- O diffusion in bulk hcp Ti: PBEsol (remark: the same calculation in r2SCAN missed its lab check) hopping barrier of interstitial O 2.20 eV